Computed values

- V2Sn (space group I4/mmm), +3% biaxial strain parallel to (001): r2SCAN N(E) within ~0.2 eV of E_F 0.565 states/eV per atom, average Fermi velocity 3.336 10⁵ m/s, strain energy E_s 20.01 meV/atom, ⟨σ_∥⟩ (tension positive) 6.598 GPa